With r2SCAN+U, we obtain for monoclinic MnP2O7 (P21) (calculated at 600 K) a lattice thermal conductivity (a) of 3.3 W/(m K), a lattice thermal conductivity (b) of 2.1 W/(m K) and a lattice thermal conductivity (c) of 2.7 W/(m K).
With r²SCAN, we obtain for calcite-type GaBO3 (R-3c) (at 300 K) a lattice thermal conductivity of 17 W/(m K), an isotopically pure lattice thermal conductivity of 17 W/(m K), a lattice thermal conductivity in 100 nm grains of 11 W/(m K), a lattice thermal diffusivity of 5.8 mm²/s, an isochoric heat capacity of 2.93 MJ/(m³ K) and a heat capacity weighted anharmonic linewidth percent of frequency of 1.1.
Calculations on monoclinic IrBr3 (C2/m) (calculated at 600 K) with r2SCAN+rVV10 yield a lattice thermal conductivity of 3.0 W/(m K), an isotopically pure lattice thermal conductivity of 3.1 W/(m K), a lattice thermal conductivity in 100 nm grains of 2.2 W/(m K), a lattice thermal diffusivity of 2.0 mm²/s, an isochoric heat capacity of 1.56 MJ/(m³ K) and a heat capacity weighted anharmonic linewidth percent of frequency of 1.8.
Calculations on orthorhombic MgVO5As (P212121) (calculated at 600 K) with r²SCAN yield a lattice thermal conductivity (a) of 1.1 W/(m K), a lattice thermal conductivity (b) of 1.1 W/(m K) and a lattice thermal conductivity (c) of 1.6 W/(m K).
Calculations on monoclinic V2Al2O7 (C2/c) (calculated at 600 K) with r2SCAN+U yield a lattice thermal conductivity of 3.0 W/(m K), an isotopically pure lattice thermal conductivity of 3.0 W/(m K), a lattice thermal conductivity in 100 nm grains of 2.8 W/(m K), a lattice thermal diffusivity of 0.92 mm²/s, an isochoric heat capacity of 3.26 MJ/(m³ K) and a heat capacity weighted anharmonic linewidth percent of frequency of 5.5.
With r2SCAN+U, we obtain for tetragonal CoRb2F4 (I4/mmm) (calculated at 300 K) a lattice thermal conductivity of 2.4 W/(m K), an isotopically pure lattice thermal conductivity of 2.4 W/(m K), a lattice thermal conductivity in 100 nm grains of 1.8 W/(m K), a lattice thermal diffusivity of 1.0 mm²/s, an isochoric heat capacity of 2.26 MJ/(m³ K) and a heat capacity weighted anharmonic linewidth percent of frequency of 5.3.
With r²SCAN, we obtain for Ca2BN2H (Pnma) (at 300 K) a lattice thermal conductivity (a) of 3.3 W/(m K), a lattice thermal conductivity (b) of 7.7 W/(m K) and a lattice thermal conductivity (c) of 2.9 W/(m K).
With r2SCAN+rVV10, we obtain for tetragonal In3AgAs2S2 (P-4m2) (calculated at 300 K) a lattice thermal conductivity (a) of 2.3 W/(m K), a lattice thermal conductivity (b) of 2.3 W/(m K) and a lattice thermal conductivity (c) of 0.64 W/(m K).